Relaxed structures from a DFT study of these cases:
- the reaction Ga(dmae)* + F* + Hdmae(g) → Ga(dmae)2* + HF(g) (dmae = 2-dimethylaminoethoxide) at a top Ga atom (originally bonded to 5 F) on GaF3(01-12) at its fivefold site
- the reaction Ga(dmae)2* + F* → Ga vacancy + GaF(dmae)2(g) (dmae = 2-dimethylaminoethoxide) at a top Ga atom (originally bonded to 5 F) on GaF3(01-12) at its fivefold site
- the reaction Ga* + 3 F* → Ga vacancy + GaF3(g) at a top Ga atom (originally bonded to 5 F) on GaF3(01-12) at its fivefold site
- the reaction Ga* + 3 F* + 2 Hdmae(g) → Ga vacancy + GaF(dmae)2(g) + 2 HF(g) (dmae = 2-dimethylaminoethoxide) at a top Ga atom (originally bonded to 5 F) on GaF3(01-12) at its fivefold site
- the vacancy left by removing a top Ga atom (originally bonded to 5 F) and 3 F on GaF3(01-12) at its fivefold site
- the etch reaction GaF3(s) + 2 Hdmae(g) → GaF(dmae)2(g) + 2 HF(g) (dmae = 2-dimethylaminoethoxide) of bulk GaF3 (R-3c)
- a top Ga atom (originally bonded to 5 F) carrying 1 dmae (the surface has 1 F fewer; dmae = 2-dimethylaminoethoxide) on GaF3(01-12) at its fivefold site
- a top Ga atom (originally bonded to 5 F) carrying 2 dmae (the surface has 2 F fewer; dmae = 2-dimethylaminoethoxide) on GaF3(01-12) at its fivefold site

They can include metastable forms and reference structures, such as a clean host or a free molecule. Learned potentials proposed many of the starting structures, and made any amorphous part.

A slab (C8F142Ga48H20N2O2), relaxed in r2SCAN+rVV10 with the first 56 atoms held:
222
Lattice="14.2072 0 0 0.9766 14.1736 0 0 0 30" pbc="T T F"
F 6.819 0.623 6
F 13.922 0.623 6
F 3.511 4.167 6.001
F 10.614 4.166 6
F 7.306 7.71 6
F 14.411 7.71 6
F 3.999 11.253 6
F 11.103 11.253 6
F 2.131 0.551 7.268
F 9.235 0.551 7.268
F 4.355 1.89 7.332
F 11.459 1.89 7.331
F 5.927 4.095 7.269
F 13.031 4.095 7.268
F 1.047 5.433 7.332
F 8.151 5.433 7.331
F 2.62 7.638 7.269
F 9.723 7.638 7.268
F 4.843 8.977 7.332
F 11.947 8.977 7.331
F 6.415 11.182 7.269
F 13.519 11.181 7.269
F 1.536 12.52 7.332
F 8.639 12.52 7.331
Ga 0.254 0.226 7.605
Ga 7.357 0.226 7.605
Ga 4.05 3.77 7.606
Ga 11.153 3.77 7.605
Ga 0.742 7.313 7.606
Ga 7.846 7.313 7.605
Ga 4.538 10.857 7.606
Ga 11.642 10.857 7.605
Ga 3.792 0.278 8.02
Ga 10.896 0.278 8.02
Ga 0.484 3.821 8.02
Ga 7.588 3.821 8.02
Ga 4.28 7.365 8.02
Ga 11.384 7.365 8.02
Ga 0.973 10.908 8.02
Ga 8.076 10.908 8.02
F 7.137 2.047 8.249
F 14.241 2.047 8.249
F 2.252 3.317 8.225
F 9.355 3.317 8.225
F 3.829 5.591 8.25
F 10.933 5.591 8.249
F 6.048 6.86 8.226
F 13.151 6.86 8.225
F 7.626 9.134 8.249
F 14.729 9.134 8.25
F 2.74 10.403 8.226
F 9.844 10.403 8.225
F 4.318 12.678 8.249
F 11.421 12.678 8.249
F 6.536 13.947 8.225
F 13.639 13.947 8.225
F 11.694 3.437 9.453
F 4.529 3.481 9.515
F 1.241 7.001 9.481
F 8.369 6.988 9.453
F 5.068 10.519 9.45
F 12.12 10.578 9.529
F 1.763 14.078 9.451
F 8.861 14.074 9.464
F 3.42 0.875 9.707
F 10.509 0.874 9.707
F 7.235 4.42 9.711
F 14.338 4.425 9.716
F 3.879 7.957 9.705
F 11.007 7.99 9.695
F 7.723 11.521 9.709
F 14.798 11.5 9.704
F 12.87 0.893 10.822
F 11.916 5.791 10.834
F 6.24 7.965 10.813
F 2.943 11.51 10.843
F 5.293 12.86 10.841
F 5.773 0.876 10.853
F 8.149 2.235 10.865
F 1.021 2.266 10.899
F 9.583 4.437 10.851
F 4.801 5.769 10.924
F 13.358 7.997 10.893
F 1.506 9.31 10.904
F 8.597 9.331 10.863
F 12.397 12.866 10.939
F 2.473 4.442 10.986
F 10.074 11.538 10.971
Ga 0.466 0.472 11.188
Ga 7.577 0.47 11.214
Ga 11.379 4.014 11.192
Ga 8.039 7.553 11.199
Ga 4.752 11.089 11.191
Ga 4.288 3.991 11.333
Ga 0.946 7.557 11.253
Ga 11.597 7.562 11.445
Ga 11.869 11.096 11.357
Ga 4.031 0.454 11.473
Ga 11.128 0.477 11.462
Ga 0.717 4.038 11.494
Ga 7.843 4.01 11.485
Ga 4.498 7.552 11.458
Ga 1.206 11.1 11.46
Ga 8.31 11.106 11.473
F 2.207 0.042 11.801
F 9.323 0.069 11.849
F 10.846 2.311 11.822
F 6.061 3.533 11.809
F 13.118 3.609 11.84
F 7.527 5.84 11.829
F 14.582 5.864 11.836
F 2.69 7.127 11.836
F 9.791 7.121 11.782
F 4.213 9.388 11.814
F 13.64 10.636 11.838
F 6.496 10.684 11.814
F 0.892 12.928 11.79
F 8.011 12.938 11.839
F 3.719 2.26 11.851
F 11.304 9.364 11.872
F 0.088 1.125 12.938
F 7.207 1.119 12.982
F 11.064 4.664 12.97
F 7.627 8.196 12.953
F 4.38 11.72 12.955
F 4.043 4.523 13.128
F 0.57 8.08 13.108
F 4.567 0.039 13.212
F 11.687 0.16 13.209
F 8.439 3.682 13.224
F 12.133 7.174 13.192
F 5.054 7.272 13.199
F 1.728 10.654 13.208
F 8.819 10.742 13.221
F 11.678 11.63 13.179
F 1.118 3.911 13.325
F 2.069 13.018 14.128
F 9.982 8.173 14.251
F 2.484 0.969 14.443
F 4.889 2.317 14.377
F 11.993 2.444 14.378
F 6.373 4.61 14.367
F 2.883 8.163 14.398
F 6.792 11.683 14.424
F 9.586 1.082 14.515
F 8.661 6.022 14.471
F 5.396 9.518 14.477
F 12.415 9.477 14.541
F 9.139 13.099 14.468
Ga 0.7 0.591 14.575
Ga 8.196 7.796 14.644
Ga 5.003 11.319 14.621
F 13.946 11.719 14.587
Ga 7.771 0.723 14.668
Ga 11.543 4.208 14.661
Ga 4.628 4.14 14.941
F 13.361 4.547 14.941
Ga 1.08 7.88 14.855
Ga 11.409 0.701 15.029
Ga 4.697 7.77 15.03
Ga 11.696 7.759 14.97
Ga 1.563 11.329 14.998
Ga 12.17 11.282 15.045
Ga 4.309 0.664 15.066
Ga 8.065 4.245 15.093
Ga 8.57 11.318 15.05
F 2.786 3.649 15.231
Ga 1.019 4.167 15.239
F 13.274 0.166 15.31
F 0.463 2.286 15.315
F 11.304 5.898 15.347
F 4.217 5.984 15.288
F 3.379 10.793 15.292
F 10.361 10.835 15.282
F 6.155 0.22 15.404
F 7.604 2.391 15.437
F 9.935 3.721 15.367
F 6.567 7.345 15.374
F 13.514 7.419 15.45
F 8.09 9.454 15.442
F 4.814 12.963 15.411
F 11.806 13.11 15.382
O 1.453 6.109 15.51
O 0.96 9.587 15.71
F 1.685 12.33 16.48
F 5.002 3.848 16.636
F 11.093 8.104 16.603
F 3.85 1.085 16.704
F 11.281 1.309 16.678
F 7.918 4.84 16.724
F 4.29 8.327 16.655
F 8.264 11.849 16.695
C 1.72 6.37 16.918
H 2.586 7.035 17.007
H 12.807 8.963 17.128
C 14.831 9.738 17.122
N 12.56 11.045 17.106
H 14.091 12.538 17.143
N 0.986 4.07 17.29
H 0.831 6.85 17.343
H 2.366 2.455 17.393
H 2.986 4.69 17.4
H 13.49 5.341 17.413
C 13.36 9.828 17.476
H 10.769 9.971 17.533
H 1.175 10.603 17.486
H 13.162 3.603 17.566
H 10.607 11.741 17.576
H 12.481 13.087 17.646
H 0.657 2.02 17.678
C 2.003 5.089 17.658
H 1.012 8.872 17.66
C 13.192 12.267 17.683
C 13.853 4.403 17.83
C 11.249 10.899 17.821
C 1.429 2.765 17.853
H 13.345 9.787 18.574
H 1.972 5.271 18.737
H 13.444 12.061 18.727
H 1.574 2.888 18.929
H 13.907 4.478 18.919
H 11.451 10.899 18.895

A slab (C8F142Ga48H20N2O2), relaxed in r2SCAN+rVV10 with the first 56 atoms held:
222
Lattice="14.2072 0 0 0.9766 14.1736 0 0 0 30" pbc="T T F"
F 6.819 0.623 6
F 13.922 0.623 6
F 3.511 4.167 6.001
F 10.614 4.166 6
F 7.306 7.71 6
F 14.411 7.71 6
F 3.999 11.253 6
F 11.103 11.253 6
F 2.131 0.551 7.268
F 9.235 0.551 7.268
F 4.355 1.89 7.332
F 11.459 1.89 7.331
F 5.927 4.095 7.269
F 13.031 4.095 7.268
F 1.047 5.433 7.332
F 8.151 5.433 7.331
F 2.62 7.638 7.269
F 9.723 7.638 7.268
F 4.843 8.977 7.332
F 11.947 8.977 7.331
F 6.415 11.182 7.269
F 13.519 11.181 7.269
F 1.536 12.52 7.332
F 8.639 12.52 7.331
Ga 0.254 0.226 7.605
Ga 7.357 0.226 7.605
Ga 4.05 3.77 7.606
Ga 11.153 3.77 7.605
Ga 0.742 7.313 7.606
Ga 7.846 7.313 7.605
Ga 4.538 10.857 7.606
Ga 11.642 10.857 7.605
Ga 3.792 0.278 8.02
Ga 10.896 0.278 8.02
Ga 0.484 3.821 8.02
Ga 7.588 3.821 8.02
Ga 4.28 7.365 8.02
Ga 11.384 7.365 8.02
Ga 0.973 10.908 8.02
Ga 8.076 10.908 8.02
F 7.137 2.047 8.249
F 14.241 2.047 8.249
F 2.252 3.317 8.225
F 9.355 3.317 8.225
F 3.829 5.591 8.25
F 10.933 5.591 8.249
F 6.048 6.86 8.226
F 13.151 6.86 8.225
F 7.626 9.134 8.249
F 14.729 9.134 8.25
F 2.74 10.403 8.226
F 9.844 10.403 8.225
F 4.318 12.678 8.249
F 11.421 12.678 8.249
F 6.536 13.947 8.225
F 13.639 13.947 8.225
F 4.577 3.442 9.461
F 11.682 3.441 9.454
F 1.21 7.017 9.535
F 8.375 6.987 9.456
F 5.075 10.529 9.456
F 12.118 10.574 9.524
F 1.743 14.095 9.466
F 8.857 14.079 9.462
F 3.43 0.896 9.702
F 10.498 0.892 9.697
F 7.203 4.432 9.705
F 14.312 4.404 9.72
F 3.912 7.964 9.712
F 11.036 7.985 9.707
F 7.726 11.528 9.708
F 14.781 11.479 9.691
F 5.763 0.898 10.838
F 9.556 4.445 10.838
F 11.914 5.795 10.845
F 6.261 7.974 10.837
F 2.959 11.513 10.842
F 12.861 0.921 10.861
F 0.993 2.233 10.904
F 8.103 2.26 10.868
F 2.453 4.409 10.861
F 4.824 5.778 10.871
F 1.518 9.279 10.9
F 8.612 9.342 10.854
F 5.311 12.873 10.86
F 12.373 12.878 10.914
F 13.39 7.982 10.992
F 10.075 11.551 10.965
Ga 0.449 0.451 11.243
Ga 7.561 0.478 11.204
Ga 4.259 4.011 11.203
Ga 11.364 4.025 11.189
Ga 8.063 7.568 11.198
Ga 4.762 11.096 11.2
Ga 11.876 11.102 11.346
Ga 11.113 0.491 11.446
Ga 0.975 7.541 11.381
Ga 1.21 11.069 11.424
Ga 4.028 0.472 11.47
Ga 0.709 4.002 11.491
Ga 7.816 4.033 11.469
Ga 4.524 7.558 11.477
Ga 11.616 7.569 11.467
Ga 8.319 11.117 11.471
F 15.034 12.895 11.7
F 2.23 0.044 11.774
F 9.298 0.09 11.832
F 3.744 2.302 11.848
F 10.809 2.329 11.809
F 6.008 3.612 11.836
F 7.529 5.858 11.839
F 2.747 7.088 11.844
F 9.802 7.132 11.799
F 4.241 9.391 11.835
F 13.637 10.628 11.83
F 6.511 10.687 11.815
F 8 12.949 11.839
F 13.094 3.62 11.859
F 0.425 5.809 11.898
F 11.299 9.373 11.873
F 0.145 1.005 13.035
F 7.157 1.143 12.967
F 3.865 4.652 12.976
F 10.974 4.691 12.955
F 7.678 8.212 12.961
F 4.427 11.741 12.976
F 1.765 10.589 13.132
F 4.589 0.132 13.23
F 11.641 0.174 13.186
F 8.365 3.701 13.233
F 5.085 7.224 13.228
F 12.132 7.178 13.215
F 0.739 8.064 13.242
F 8.841 10.755 13.22
F 11.684 11.646 13.161
F 1.226 3.629 13.254
F 2.121 12.934 13.772
F 10.043 8.15 14.344
F 9.533 1.149 14.406
F 11.903 2.478 14.375
F 6.274 4.586 14.423
F 3.023 8.169 14.433
F 6.824 11.703 14.433
F 2.5 0.839 14.492
F 4.855 2.443 14.47
F 8.663 6.005 14.502
F 12.48 9.532 14.544
F 5.395 9.56 14.48
F 13.964 11.911 14.529
F 9.126 13.123 14.453
Ga 7.751 0.737 14.637
Ga 4.477 4.247 14.634
Ga 11.516 4.256 14.627
Ga 8.252 7.813 14.646
Ga 5.037 11.353 14.649
Ga 0.711 0.361 14.718
F 13.357 4.501 14.669
F 1.415 5.84 14.704
Ga 1.594 11.451 14.823
Ga 11.32 0.741 14.992
Ga 11.818 7.792 15.005
Ga 12.209 11.337 15.016
Ga 4.291 0.676 15.098
Ga 0.971 4.079 15.123
Ga 8.058 4.246 15.083
Ga 4.753 7.795 15.079
Ga 1.246 7.89 15.109
Ga 8.609 11.326 15.052
F 13.142 0.298 15.286
F 6.624 7.327 15.338
F 10.399 10.847 15.282
F 11.72 13.145 15.325
F 6.14 0.276 15.404
F 0.618 2.179 15.362
F 7.581 2.4 15.432
F 2.86 3.737 15.395
F 9.904 3.792 15.392
F 4.326 5.907 15.422
F 11.371 5.909 15.402
F 13.6 7.397 15.398
F 8.111 9.47 15.442
F 3.378 10.978 15.361
F 4.904 12.994 15.488
O 0.997 9.866 15.636
F 1.798 13.055 16.045
F 11.076 1.316 16.647
F 3.93 1.277 16.709
F 7.691 4.774 16.707
F 11.284 8.169 16.653
F 4.585 8.339 16.731
F 8.303 11.878 16.691
O 1.723 7.559 16.825
H 2.596 5.687 16.854
H 13.288 2.65 16.984
C 0.784 10.146 17.05
H 14.075 12.794 16.988
N 0.568 4.178 17.147
H 12.665 4.33 17.073
H 13.088 9.145 17.137
N 12.642 11.207 17.069
H 14.003 6.127 17.16
H 1.22 11.121 17.287
C 13.418 3.629 17.435
C 1.918 6.322 17.431
H 1.561 2.34 17.543
C 13.546 10.073 17.469
H 12.467 13.263 17.543
H 1.331 9.396 17.616
H 10.937 10.042 17.568
H 10.659 11.799 17.554
C 13.22 12.483 17.578
C 0.592 5.582 17.665
H 2.553 3.774 17.793
C 11.359 11.01 17.815
C 1.556 3.362 17.91
H 2.415 6.505 18.39
H 13.293 3.548 18.517
H 13.54 10.059 18.567
H 13.529 12.329 18.616
H 14.548 5.526 18.73
H 11.581 11.06 18.884
H 1.275 3.381 18.966

A slab (C8F142Ga48H20N2O2), relaxed in r2SCAN+rVV10 with the first 56 atoms held:
222
Lattice="14.2072 0 0 0.9766 14.1736 0 0 0 30" pbc="T T F"
F 6.819 0.623 6
F 13.922 0.623 6
F 3.511 4.167 6.001
F 10.614 4.166 6
F 7.306 7.71 6
F 14.411 7.71 6
F 3.999 11.253 6
F 11.103 11.253 6
F 2.131 0.551 7.268
F 9.235 0.551 7.268
F 4.355 1.89 7.332
F 11.459 1.89 7.331
F 5.927 4.095 7.269
F 13.031 4.095 7.268
F 1.047 5.433 7.332
F 8.151 5.433 7.331
F 2.62 7.638 7.269
F 9.723 7.638 7.268
F 4.843 8.977 7.332
F 11.947 8.977 7.331
F 6.415 11.182 7.269
F 13.519 11.181 7.269
F 1.536 12.52 7.332
F 8.639 12.52 7.331
Ga 0.254 0.226 7.605
Ga 7.357 0.226 7.605
Ga 4.05 3.77 7.606
Ga 11.153 3.77 7.605
Ga 0.742 7.313 7.606
Ga 7.846 7.313 7.605
Ga 4.538 10.857 7.606
Ga 11.642 10.857 7.605
Ga 3.792 0.278 8.02
Ga 10.896 0.278 8.02
Ga 0.484 3.821 8.02
Ga 7.588 3.821 8.02
Ga 4.28 7.365 8.02
Ga 11.384 7.365 8.02
Ga 0.973 10.908 8.02
Ga 8.076 10.908 8.02
F 7.137 2.047 8.249
F 14.241 2.047 8.249
F 2.252 3.317 8.225
F 9.355 3.317 8.225
F 3.829 5.591 8.25
F 10.933 5.591 8.249
F 6.048 6.86 8.226
F 13.151 6.86 8.225
F 7.626 9.134 8.249
F 14.729 9.134 8.25
F 2.74 10.403 8.226
F 9.844 10.403 8.225
F 4.318 12.678 8.249
F 11.421 12.678 8.249
F 6.536 13.947 8.225
F 13.639 13.947 8.225
F 4.577 3.397 9.444
F 11.683 3.446 9.464
F 1.222 7.021 9.497
F 8.377 7.022 9.498
F 5.058 10.545 9.463
F 12.167 10.532 9.46
F 1.747 14.071 9.461
F 8.858 14.076 9.46
F 3.397 0.858 9.713
F 10.507 0.887 9.707
F 7.22 4.416 9.711
F 14.3 4.421 9.707
F 3.958 7.972 9.714
F 11.07 7.97 9.726
F 7.681 11.518 9.7
F 14.792 11.511 9.706
F 4.831 5.736 10.747
F 5.748 0.879 10.848
F 12.852 0.895 10.85
F 2.456 4.399 10.83
F 10.042 11.532 10.821
F 1 2.241 10.856
F 8.115 2.244 10.863
F 9.578 4.424 10.862
F 11.951 5.798 10.899
F 6.317 7.999 10.867
F 1.494 9.332 10.941
F 8.626 9.337 10.921
F 2.939 11.518 10.857
F 5.263 12.857 10.925
F 12.382 12.886 10.877
F 13.395 7.996 10.971
Ga 0.452 0.474 11.2
Ga 7.556 0.478 11.2
Ga 4.277 4.013 11.175
Ga 11.381 4.026 11.204
Ga 4.733 11.06 11.225
Ga 11.836 11.104 11.195
Ga 0.992 7.542 11.308
Ga 8.082 7.557 11.302
Ga 8.291 11.113 11.45
Ga 4.007 0.47 11.479
Ga 11.111 0.488 11.473
Ga 0.721 4.017 11.462
Ga 7.824 4.018 11.478
Ga 4.569 7.507 11.483
Ga 11.646 7.574 11.518
Ga 1.189 11.114 11.466
F 2.735 7.058 11.745
F 2.191 0.07 11.845
F 9.303 0.076 11.837
F 3.737 2.301 11.827
F 10.839 2.316 11.844
F 6.014 3.59 11.832
F 13.116 3.596 11.842
F 7.552 5.826 11.846
F 9.862 7.123 11.842
F 4.241 9.364 11.84
F 6.49 10.693 11.831
F 13.579 10.707 11.825
F 8.002 12.951 11.816
F 15.096 12.951 11.822
F 0.416 5.818 11.865
F 11.327 9.41 11.87
F 3.871 4.643 12.94
F 7.168 1.13 12.968
F 14.263 1.134 12.966
F 11.023 4.682 12.982
F 4.318 11.668 13.025
F 11.422 11.754 12.965
F 5.152 7.022 13.085
F 0.721 8.092 13.132
F 7.86 8.122 13.115
F 4.532 0.125 13.247
F 11.63 0.129 13.242
F 1.242 3.64 13.224
F 8.368 3.636 13.232
F 1.724 10.859 13.224
F 8.836 10.86 13.199
F 12.195 7.315 13.309
F 3.198 8.143 14.144
F 13.763 11.768 14.315
F 2.46 1.059 14.442
F 4.903 2.449 14.419
F 11.976 2.441 14.421
F 8.609 5.95 14.436
F 6.636 11.708 14.378
F 9.562 1.045 14.467
F 6.289 4.59 14.47
F 1.639 5.943 14.477
F 1.984 13.142 14.487
F 9.077 13.128 14.474
Ga 0.645 0.765 14.645
Ga 11.594 4.228 14.642
Ga 4.498 4.259 14.595
F 13.409 4.569 14.574
Ga 7.741 0.752 14.653
F 10.163 8.139 14.703
Ga 4.845 11.401 14.737
Ga 11.978 11.421 14.653
Ga 8.213 7.741 14.932
Ga 1.392 7.801 14.877
F 12.407 9.636 14.884
Ga 1.312 11.419 15.035
Ga 8.433 11.377 15.017
Ga 4.265 0.741 15.075
Ga 11.365 0.716 15.082
Ga 1.057 4.231 15.063
Ga 8.098 4.248 15.075
F 5.12 9.633 15.143
F 6.318 7.424 15.234
Ga 11.938 7.746 15.193
F 2.886 3.708 15.302
F 0.956 9.603 15.32
F 7.956 9.592 15.264
F 10.313 11.009 15.338
F 6.11 0.284 15.384
F 13.215 0.288 15.369
F 7.618 2.396 15.447
F 9.96 3.783 15.368
F 0.511 2.397 15.451
F 4.278 5.838 15.537
F 11.435 5.881 15.456
Ga 4.466 7.761 15.536
F 3.158 11.086 15.471
F 4.771 13.074 15.501
F 11.878 13.054 15.499
O 13.815 7.354 15.597
O 2.597 7.77 16.387
F 3.925 1.319 16.689
F 11.053 1.319 16.692
F 7.748 4.692 16.735
F 8.492 7.518 16.679
F 0.831 11.886 16.665
F 8.081 11.866 16.67
F 0.841 4.633 16.76
C 13.871 7.072 17.013
H 13.452 6.084 17.189
H 6.663 9.184 17.187
H 9.933 9.214 17.244
H 11.456 10.143 17.222
H 0.697 7.013 17.335
N 11.687 8.043 17.266
H 2.818 9.64 17.281
H 6.742 6.746 17.51
C 2.633 8.593 17.544
H 13.481 9.131 17.463
H 10.034 6.754 17.573
N 4.991 7.946 17.582
C 10.947 9.274 17.627
C 13.096 8.143 17.73
H 5.184 10.055 17.661
H 5.233 5.855 17.796
C 5.794 9.17 17.836
H 11.613 5.996 17.863
C 5.785 6.763 18.02
C 11.03 6.903 17.975
H 1.688 8.557 18.091
C 3.736 8.001 18.384
H 3.459 6.977 18.637
H 10.923 9.363 18.717
H 13.132 8.023 18.817
H 6.12 9.166 18.879
H 10.97 7.162 19.036
H 5.943 6.834 19.1
H 3.914 8.561 19.306
